DFT results

- negatively charged NV center in cubic SiC with Sn at both a side site and a back site, a strain of (+1.2%, +0.6%, 0%) and isotopic abundances of 4.9% ¹³C and 2.5% ²⁹Si: r²SCAN with broken-symmetry determinants singlet-minus-triplet energy difference 0.11 eV
- NV⁻ center in diamond with 2.27% ¹³C: r²SCAN with broken-symmetry determinants singlet-minus-triplet energy difference 0.29 eV
- OV⁰ in strained 3C-SiC with ε = (+0.5%, +0.5%, 0%): r²SCAN with broken-symmetry determinants singlet-minus-triplet energy difference 0.19 eV